Calculated properties

PBEsol run on zinc blende Zn0.67Mg0.33O with Al on 8.33% of the cation sites and compensating vacancies on 4.17% of the cation sites, stress-free, one quasi-random Zn26Mg16Al4O48 cell (remark: not checked against measurements) finished: unit-cell edge length a = 4.535 Å
transition-state theory with Eckart tunneling on PW6B95-D3(BJ)//ωB97X-D3(BJ) run on gas-phase reaction Hf(CH3)2Cp2 + Si(OH)3(Si(OH)3) → Hf(Si(OH)3)(CH3)2Cp + Si(OH)3(cyclo[CHCHCHCHCH]), second reactant: a molecular model of an oxygen vacancy, which is an Si-Si bond; surface modeled: silica (remark: not checked against measurements; another of the model's groups binds in the highest saddle, which may lie too low; part of the path wasn't followed, so the barrier may be higher; a far lower saddle may exist) finished: log10 rate constant (cm3 molecule-1 s-1, 100 °C, high-P limit) = -35.6, log10 rate constant (cm3 molecule-1 s-1, 200 °C, high-P limit) = -31.8, log10 rate constant (cm3 molecule-1 s-1, 300 °C, high-P limit) = -29.3, log10 rate constant (cm3 molecule-1 s-1, 400 °C, high-P limit) = -27.6
rev-vdW-DF2 run on OH-terminated α-cristobalite SiO2(101) with 4.9 single Si-OH groups per nm², band of the O-H stretch of hydrogen-bonded OH bonded to Si (the lower in wavenumber of 2 such; one mode per cell) at the reacting site after the step O-H* + Hf(OiPr)4 → O-Hf(OiPr)3* + iPrOH, 1.6 nm² surface cell (remark: such values missed their lab check in r2SCAN+rVV10; the product may have lower forms) finished: harmonic vibrational wavenumber ν̃ = 3097 cm^-1
r2SCAN+rVV10 run on amorphous-phase La2O3, reaction La-O + H2 → La-H + H-O of one molecule with one La-O bond, at one 2.44 Å bond picked for a low transition state, with the attacked La bonded to 6 O, and the leaving O to 4 La at angles of 90°, 119° and 137° to the bond, with the molecule beside it, before it reacts (remark: a learned potential made the glass) finished: net atomic charge on the attacked La (Bader) = 2.08 e, net Bader charge on the departing O = -1.39 e, net atomic charge of the molecule's attacking H from Bader analysis = -0.10 e, Bader charge of the transferred hydrogen = 0.05 e
PBE0-D3(BJ)/SMD//B3LYP-D4 run on Si–O scission in Si(OH)2F-OH by H2PO4⁻(aq), 3 additional explicit water molecules, 1 M etchant, associative pathway, not the lowest path found (remark: this method missed its lab check) finished: overall free-energy barrier ΔG‡ (25 °C, largest climb from the reactants or any earlier minimum) = 40.8 kJ mol⁻¹
RPBE//rev-vdW-DF2 run on the reaction MoO2(CH3)I* + H* → MoO2I* + CH4* on Mo(111) (remark: this method puts whole depositions too far uphill; a pose with a barely broken bond is lower) finished: ΔE_rxn (species adsorbed separately) = -0.33 eV
r2SCAN run on amorphous In-Ga-Zn oxide (In:Ga:Zn = 2:3:1), H atom (neighbours Ga at 1.58 Å (which has 3 O); nearest O at 2.50 and 2.62 Å) at an O vacancy with one H 6.0 Å away (charge -1; as H on metal; the missing O was bonded to 1 In and 2 Ga; the metals nearest to the vacant site are In at 2.0 Å, Zn at 2.3 Å, Ga at 2.5 Å, Ga at 3.0 Å and In at 3.1 Å) (remark: such values missed their lab check, which had only other elements; a learned potential made the glass; it may ionize in a larger cell; metals trap two of the electrons, and in HSE06 such forms are almost never as stable as charge +1) finished: C_Q(²H) = 0.068 MHz, EFG tensor asymmetry = 0.18
TASK run on V_O–N complex near the a-Al2O3/a-InGa3Zn2O8 interface, at a depth of 5.2 Å in amorphous Al2O3 from interface 1 (remark: one site in one model; shallow levels aren't counted; the defect moves or rebonds away from this site; includes a wider rearrangement of the stack; a more oxidized form may be more stable) finished: most stable defect charge state with the Fermi energy at the amorphous InGa3Zn2O8 valence-band edge = 5 e
rev-vdW-DF2 run on reaction ScCp2Cl* + SiCl3* → ScCp2* + SiCl4* on Sc/Si-terminated ScSi(010) (axes c < a < b) (remark: this method missed its lab check; the path's real top is probably higher; only an estimate, as no saddle converged; a reactant or product has no intact minimum) finished: activation barrier with respect to the separately adsorbed reactants = 1.65 eV
PBEsol run on Zn_5 cluster on an h-BN monolayer, no reaction with the surface (remark: the same calculation in r2SCAN+rVV10 missed its lab check; a larger cell may hold a lower, longer shape) finished: energy of the heaped or upright form relative to the flat-lying form = -0.55 eV
PBEsol on HSE06 geometries run on 4H-SiC, Pt at an interstitial site, 4H polytype, charge -1, spin 1/2, about C1 symmetry, nucleus: Si with 2 C at 1.81 to 1.85 Å, 1 Pt at 2.13 Å and 2 Si at 2.54 to 2.57 Å, with the most spin finished: spin-up minus spin-down electron count in the atom's Voronoi cell = 0.274 electrons
rev-vdW-DF2 run on CH3CH2OH* → CH3CH2O* + H* on Ir(111) precovered with 7.8 CO/nm², supercell area of 1.03 nm² (remark: the layer rearranges into a higher form than its reference, and a lower one may exist) finished: r(O···H) of the scissile bond in the transition structure = 1.46 Å, absolute value of the transition-state imaginary frequency, frozen slab = 890 cm^-1, q_Bader(ads) at the TS = -0.14 e, ZPE(TS) − ZPE(reactant state) = -0.21 eV
HSE06 run on near-interface Al_Ga in an a-Al2O3/a-InGaZnO4 stack, distance to interface 2 = 0.3 Å, in a-InGaZnO4, O coordination number 5 (remark: one site in one model; involves a charge at which the stack's own anions bond to each other; not converged with the cell's size; this method missed its lab check) finished: U_eff (q = +1) = -0.28 eV
HSE06 run on cubic InP (space group F-43m), substitutional Ag impurity at the In site, ground-state structure at each charge state q finished: relaxation volume ΔV_rel of the -1 charge state, Fermi energy at the valence band edge = -4.7 Å^3, relaxation volume in charge state -1 with the Fermi level at the conduction band minimum = -18.9 Å^3, change in formation energy per unit tensile biaxial strain in the (001) plane for charge state -1 with the Fermi level at the valence band maximum = 19 meV/%, minimum ∂E_form/∂ε over orientations, uniaxial tension along [110] with lateral relaxation, charge state -1, Fermi level at E_v = -11 meV/%, strain coefficient of the formation energy (tension positive) for uniaxial loading along [110] with free lateral relaxation, most positive over orientations, charge -1, Fermi level at E_V = 30 meV/%
HSE06 ΔSCF run on a-ZrO2/a-Al2O3 stack, O atom (bonded to 3 Al at 1.72 to 1.88 Å; 1.8 Å from the defect's centre; 3.2 Å into the amorphous Al2O3 from the interface) at an O vacancy (charge +2; 2.0 Å into the amorphous Al2O3 from the interface) in a stack (remark: atoms' shifts narrowly missed their lab check; one small model of the interface; includes a wider rearrangement of the stack; includes this model's interface dipole) finished: O 1s binding energy shift relative to the average inside the defect-free amorphous ZrO2 = 1.52 eV
r2SCAN+rVV10 run on isolated Ru(ads) at step B (triangular microfacet) of Ag(111) (remark: the adatom is metastable, as it's lower once it enters or rearranges the surface) finished: nearest-neighbor Ag distance at the step foot = 2.67 Å, Bader atomic charge at the step foot = 0.14 e, absolute value of the Hirshfeld magnetic moment at the step's foot = 2.64 Bohr magnetons
r2SCAN run on ScAl (space group Pm-3m), He trapped at a vacancy of Al (remark: not checked against measurements) finished: log10 of the vacancy concentration per host atom required to trap 50% of the He at 100 °C = -20.1, log10 of the vacancy concentration per host atom required to trap 50% of the He at 400 °C = -11.4, log10 of the vacancy concentration per host atom required to trap 50% of the He at 800 °C = -7.4
r2SCAN+rVV10 run on shorted FeCAP made of (001)-oriented Pca21 Hf0.5Zr0.5O2 and (111)-oriented, titanium-terminated TiN electrodes, 8 cation planes thick, ordered alloy, at +1% biaxial strain, rock-salt TiN strained to fit the film, abrupt single-domain model, polarization counted from cubic fluorite, planes counted from the interface that the polarization points away from (remark: not checked against measurements) finished: N(E_F) in cation plane 7 = 0.086 per eV per cation, N(E_F) in cation plane 8 = 0.32 per eV per cation
r2SCAN on PBEsol geometries run on Pt (space group Fm-3m), substitutional Mn (Pt site) at the 1/2⟨110⟩ dislocation of 60° character, Burgers vector b = 1/2⟨110⟩, ξ = ⟨110⟩, glide on (111), linear defect density of 1 per 8.3 Å (remark: this method missed its lab check in other metals; relaxed with another moment than this method's; only the best place tried, as it's hardly bound or is repelled) finished: segregation energy to the dislocation, sign chosen so that positive means attraction = -0.01 eV
LC-ωPBE-D3(BJ)/SMD//B3LYP-D4 run on the aqueous cleavage of the In-O bond of In(OH)F(H2O)-OIn(OH)2(H2O) (a cluster model of In2O3) by HF with H3O⁺, 3 further explicit waters, etchant at 1 mol/L, its parts already together, a path on which the metal first binds the new group (remark: this method missed its lab check; the change with temperature is unreliable; a structure keeps a stray imaginary mode; the metal has fewer neighbors than in many solids, so may react far more easily than its film; the metal may hold too few waters; ωB97M-V's barriers on metals are below measured ones; forms with a further bridge, which can be much lower, were left out) finished: log₁₀(k_TST/s⁻¹) per bond (80 °C, [preassociated etchant] = 1 M) = 5.2
PBEsol on rescaled r2SCAN geometries run on Au (space group Fm-3m), N at an interstitial site, in equilibrium with NH3 and H2 at 1 bar each, compound phases excluded (remark: the same calculation in r2SCAN missed its lab check on heats of solution) finished: common logarithm of the equilibrium N-to-host atom ratio in solid solution at 100 °C = -59.7, common logarithm of the equilibrium N-to-host atom ratio in solid solution at 400 °C = -32.4, common logarithm of the equilibrium N-to-host atom ratio in solid solution at 800 °C = -19.5
r2SCAN run on zircon-type HfSiO4, Al–H complex (Al_Si–H_i), ground-state structure at each charge state q (remark: the pair may not be bound; not checked against measurements) finished: (0/2−) level relative to the valence band maximum = 4.39 eV, pressure derivative of the (0/-2) level position above the valence-band maximum = 11 meV/GPa, ∂(E_CBM − ε(0/-2))/∂P = 14 meV/GPa
DD-r2SCAN run on wurtzite GaN (space group P63mc), B on Ga's site next to a vacancy of N, net spin 1 μB at charge +2 and 0 μB at charge +1, in a metastable form at charge +1 (remark: one charge is never the lowest (negative U)) finished: (2+/1+) level relative to the valence band maximum = 0.96 eV, (2+/1+) level's depth below the conduction band minimum = 2.73 eV
PBEsol on r2SCAN geometries run on molybdenum silicide Mo3Si (space group Pm-3n), Pd diffusion by exchange with a vacancy, occupying the Mo lattice site, associated with a missing Mo atom (remark: not checked against measurements; an upper bound; activation energies built on it missed their lab check) finished: migration energy along [010] = 3.09 eV, upper bound on the migration barrier for three-dimensional diffusion = 3.28 eV, E_saddle,max (solute hops) − E_min (solute–vacancy pair) = 1.83 eV